At the r2SCAN+rVV10 shifted to the HSE06 gap level, orthorhombic BaSrZnS3 (#62) shows a refractive index at 589 nm (along a) of 2.32, a refractive index at 589 nm (along b) of 2.33 and a refractive index at 589 nm (along c) of 2.31.
According to DFT-HSE06, monoclinic Ta2MoTe6 (#12) has a calculated band gap of 0.00 eV.